Simulation summary

1. La3Y2Ge3 (No. 193): r²SCAN field gradient Vzz (La) -12.8 ×10²¹ V/m², field gradient's asymmetry (La) 0.19, quadrupole coupling size (La) 63.9 MHz, highest NQR line (La) 13.7 MHz, field gradient Vzz (Y) 0.26 ×10²¹ V/m², field gradient's asymmetry (Y) 0.00
2. CaPd6Sb (No. 123): r²SCAN field gradient Vzz (Ca) 0.70 ×10²¹ V/m², field gradient's asymmetry (Ca) 0.00, quadrupole coupling size (Ca) 0.691 MHz, highest NQR line (Ca) 0.148 MHz, field gradient Vzz (Sb) -2.94 ×10²¹ V/m², field gradient's asymmetry (Sb) 0.00
3. Sc4CoGa (C2/c): r²SCAN field gradient Vzz (Co) -2.70 ×10²¹ V/m², field gradient's asymmetry (Co) 0.11, quadrupole coupling size (Co) 27.4 MHz, highest NQR line (Co) 5.87 MHz, field gradient Vzz (Ga) 7.39 ×10²¹ V/m², field gradient's asymmetry (Ga) 0.41
4. ZrCuSiAs-type LaZnAsO (P4/nmm): r²SCAN field gradient Vzz (La) 9.31 ×10²¹ V/m², field gradient's asymmetry (La) 0.00, quadrupole coupling size (La) 46.4 MHz, highest NQR line (La) 9.94 MHz, field gradient Vzz (Zn) -0.75 ×10²¹ V/m², field gradient's asymmetry (Zn) 0.00
5. C11H12CoN2O4 (P-1): r²SCAN+rVV10 field gradient Vzz (Co) -5.63 ×10²¹ V/m², field gradient's asymmetry (Co) 0.98, quadrupole coupling size (Co) 57.1 MHz, highest NQR line (Co) 11.0 MHz
6. La3Fe2Cu2Si4 (No. 71): r²SCAN field gradient Vzz (Fe) 0.90 ×10²¹ V/m², field gradient's asymmetry (Fe) 0.28, field gradient Vzz (Cu) 6.53 ×10²¹ V/m², field gradient's asymmetry (Cu) 0.36, quadrupole coupling size (Cu) 34.8 MHz, highest NQR line (Cu) 17.8 MHz
7. MgSb4Se7 (No. 164): r²SCAN+rVV10 field gradient Vzz (Mg) 0.142 ×10²¹ V/m², field gradient's asymmetry (Mg) 0.00, quadrupole coupling size (Mg) 0.681 MHz, highest NQR line (Mg) 0.204 MHz
8. Sc6Ni5Ge (No. 71): r²SCAN field gradient Vzz (Ge) -1.95 ×10²¹ V/m², field gradient's asymmetry (Ge) 0.94, quadrupole coupling size (Ge) 9.23 MHz, highest NQR line (Ge) 1.42 MHz
9. Sc3SeS3 (I4132): r²SCAN field gradient Vzz (Sc) -2.24 ×10²¹ V/m², field gradient's asymmetry (Sc) 0.09, quadrupole coupling size (Sc) 11.9 MHz, highest NQR line (Sc) 2.55 MHz, field gradient Vzz (Se) 1.28 ×10²¹ V/m², field gradient's asymmetry (Se) 0.00
10. C10H10Cl4OTi2 (No. 14): r²SCAN+rVV10 field gradient Vzz (Ti) -3.67 ×10²¹ V/m², field gradient's asymmetry (Ti) 0.31, quadrupole coupling size (Ti) 21.9 MHz, highest NQR line (Ti) 4.65 MHz, field gradient Vzz (O) -3.40 ×10²¹ V/m², field gradient's asymmetry (O) 0.48
11. CuInF6 (No. 12): r²SCAN+rVV10 field gradient Vzz (Cu) -0.85 ×10²¹ V/m², field gradient's asymmetry (Cu) 0.39, quadrupole coupling size (Cu) 4.50 MHz, highest NQR line (Cu) 2.31 MHz, field gradient Vzz (In) 8.97 ×10²¹ V/m², field gradient's asymmetry (In) 0.84
12. Ta6NiRh5 (Immm): r²SCAN field gradient Vzz (Ni) -0.71 ×10²¹ V/m², field gradient's asymmetry (Ni) 0.06, quadrupole coupling size (Ni) 2.79 MHz, highest NQR line (Ni) 1.40 MHz